With ωB97M-V//ωB97X-D3(BJ), we obtain for the gas-phase dissociative electron attachment e⁻ + Ge(O)Me2 → GeMe2 + O⁻ (remark: not checked against measurements; a structure keeps a stray imaginary mode) a thermodynamic threshold (T = 0 K) of 3.19 eV.
Calculations on the EI fragmentation AlCl2(NH2) + e⁻ → [NH2]⁺ + AlCl2 + 2e⁻ (gas phase) with r2SCAN-D4//ωB97X-D3(BJ) (remark: not checked against measurements) yield a thermodynamic threshold (T = 0 K) of 15.41 eV.
With r2SCAN-D4//ωB97X-D3(BJ), we obtain for the gas-phase dissociative ionization e⁻ + Al(iBu)2 → Al(iBu)⁺ + iBu + 2 e⁻ (remark: not checked against measurements) a thermodynamic threshold (T = 0 K) of 8.84 eV.
Calculations on the MoF3⁺ + F + 2e⁻ channel in electron ionization of gaseous MoF4 with CCSD(T)//ωB97X-D3(BJ) (remark: not checked against measurements) yield a thermodynamic threshold (T = 0 K) of 14.01 eV.